* O vacancy–H complex near the amorphous Al2O3/bixbyite In2O3(001) interface, 1.9 Å into the amorphous Al2O3 from interface 1: HSE (remark: one site in one model; shallow levels aren't counted; the passivant doesn't stay bonded at the defect; includes a wider rearrangement of the stack; its depth differs with its charge) stable charge across the gap of bixbyite In2O3 3 e